[PET-MAD-S 1.6 (machine-learned potential)] GaAl4P2Sb3 (space group R3m), -0.75% (10-10) biaxial strain: volume = 25.3 Å³ per atom
[r2SCAN] Pb5C3Ge2 (space group P3m1): volume = 23.9 Å³ per atom
[r2SCAN] RuCoNiSi6 (space group I4mm), at p = 3 GPa: volume = 13.2 Å³ per atom
[PBE+U] BiCrVO6 (space group P42nm): volume = 11.7 Å³ per atom